Formula & Space group & System & Method & Result \\
\hline
ZnHfCd & I4mm & - & DFT-r2SCAN & density of states N(E) averaged over approximately E$_F$ ± 0.2 eV 0.510 states/eV per atom; average band velocity magnitude at E$_F$ 5.649 10⁵ m/s; direction-averaged ω$_p$ 5.079 eV; intraband plasma energy for polarisation parallel to the basal plane 5.647 eV; intraband plasma energy for polarisation parallel to the c axis 3.688 eV; direction-averaged ρλ 12.02 10⁻¹⁶ Ω m² \\
Al$_4$PdNiRu$_4$ & Amm2 & - & DFT-HSE06 & density of states N(E) averaged over approximately E$_F$ ± 0.2 eV 0.675 states/eV per atom \\
PdSbAs & Pmn2$_1$ & - & DFT-PBEsol & density of states N(E) averaged over approximately E$_F$ ± 0.2 eV 0.410 states/eV per atom \\
AlAg$_2$ & C2/m & - & SG4 & density of states N(E) averaged over approximately E$_F$ ± 0.2 eV 0.294 states/eV per atom \\
PdLaGe$_2$Si & I4mm & biaxially strained by +2% in the (100) plane, cell otherwise fixed & DFT (LDA) & density of states N(E) averaged over approximately E$_F$ ± 0.2 eV 0.257 states/eV per atom; mean in-plane stress (negative in compression) 4.372 GPa \\
NiIrV$_6$ & Pm$\bar{3}$ & - & AM05 & density of states N(E) averaged over approximately E$_F$ ± 0.2 eV 0.980 states/eV per atom \\
In$_3$Nb$_5$ & Cmmm & - & DFT-PBEsol & density of states N(E) averaged over approximately E$_F$ ± 0.2 eV 0.641 states/eV per atom; G$_{VRH}$ 58.52 GPa; Young's modulus E in the Hill approximation 155.6 GPa; ν$_H$ 0.329; polycrystalline longitudinal sound velocity 5.045 km s⁻¹; speed of sound (shear waves, polycrystal) 2.546 km s⁻¹ \\
AlPd$_2$Ta & P4/mmm & (001) in-plane biaxial strain of +2% & DFT-PBEsol & density of states N(E) averaged over approximately E$_F$ ± 0.2 eV 0.616 states/eV per atom; average band velocity magnitude at E$_F$ 5.312 10⁵ m/s; strain energy 6.991 meV atom⁻¹; mean in-plane stress (negative in compression) 3.589 GPa \\